Calculated properties

Compound & Symmetry & Case & Theory & Remark & V/N [Å³ per atom] \\
\hline
ErRbTe2 & R-3m & - & PBEsol & - & 35.9 \\
CdBe4Te5 & I-4m2 & +1.6% axial strain in the [001] direction & PBEsol & - & 24.3 \\
Ta2CO & P-3m1 & - & HSE06 & - & 11.2 \\
Au3Sn & Pmmn & - & PBEsol & - & 18.5 \\
Sc5GaN6 & P2/m & - & PBEsol & - & 10.9 \\
PdNi2Tl & P4/mmm & - & r2SCAN & - & 14.4 \\
In2LuKBr6 & R3 & - & r2SCAN+rVV10 & doubtful: it relaxed to a cell whose proportions differ from the given one's by over 8% & 35.0 \\
Ag2ZnGeTe4 & I-42m & - & HSE06 & - & 30.9 \\